Calculated properties

DFT (PBEsol) predicts that a gold dopant on a mercury site (Au_Hg) (next to 4 Te) in ordered HgSe0.2Te0.8 (I-4, No. 82) (substitution level 1/15) has a calculated gap between filled and empty levels of 0.000 eV. GW (G0W0 from r2SCAN) predicts that a strontium dopant on a cesium site (Sr_Cs) (5-fold site) in Cs3MnO3 (P1, No. 1) (substitution level 1/12) has a calculated gap between filled and empty levels of 1.123 eV. hybrid DFT (HSE06) gives an aluminum dopant on a germanium site (Al_Ge) (site 2 of 2) in La8PtGe5 (I-4, No. 82) (substitution level 1/10) a calculated gap between filled and empty levels of 0.000 eV. hybrid DFT (HSE06) gives a sodium dopant on a tin site (Na_Sn) in Sn6SiO8 (I-4m2, No. 119) (substitution level 1/12) a calculated gap between filled and empty levels of 0.000 eV. DFT (r2SCAN) predicts that black elemental phosphorus (Cmce, No. 64) has a calculated gap between filled and empty levels of 0.000 eV. vdW-DF-cx predicts that a lead dopant on a tin site (Pb_Sn) (next to 4 S and 2 Se) in ZrSnS3Se (C2/m, No. 12) (substitution level 1/4) has a calculated gap between filled and empty levels of 0.000 eV. r2SCAN+rVV10 predicts that a neutral arsenic vacancy (V_As) (site 3 of 3) in In2Al5P4As3 (R3m, No. 160) (42 atoms per supercell) has a calculated gap between filled and empty levels of 0.000 eV. MS0 predicts that Pb3Sn3S2Se4 (P-3m1) has a calculated gap between filled and empty levels of 0.000 eV.